crystal & symmetry & case & theory & remark & equilibrium vacancy-mechanism diffusion activation energy Q, measured from its lowest-energy site [eV] \\
\hline
W & Im$\bar{3}$m & Hf dissolved & RPBE on r2SCAN geometries & the same calculation in r2SCAN missed its lab check on differences between solutes & 4.84 \\
Hf & P6$_{3}$/mmc & Cr dissolved & optB86b-vdW on r2SCAN geometries & the same calculation in r2SCAN missed its lab check on differences between solutes & 3.12 \\
Al & Fm$\bar{3}$m & Ga dissolved & PBEsol on r2SCAN geometries & the same calculation in r2SCAN missed its lab check on differences between solutes & 1.26 \\
Re & P6$_{3}$/mmc & Zn dissolved & PBEsol on r2SCAN geometries & the same calculation in r2SCAN missed its lab check on differences between solutes & 5.12 \\
Ta & Im$\bar{3}$m & La dissolved & PBEsol on r2SCAN geometries & the same calculation in r2SCAN missed its lab check on differences between solutes & 3.40 \\
Nb & Im$\bar{3}$m & Os dissolved & optB86b-vdW on r2SCAN geometries & the same calculation in r2SCAN missed its lab check on differences between solutes & 4.57 \\
Ti & P6$_{3}$/mmc & Bi dissolved & PBEsol on r2SCAN geometries & the same calculation in r2SCAN missed its lab check on differences between solutes & 2.45 \\